Calculated properties

cubic CoSbS (space group P2_13), point defect P_S, substituted fraction x = 1/8 / PBE (remark: doubtful: it includes the strain energy of another functional's geometry) / substitution energy E_sub 0.64 eV
trigonal PtAsBr (space group P3m1), isolated sheet, 1-layer / PBEsol (remark: doubtful) / EA 3.79 eV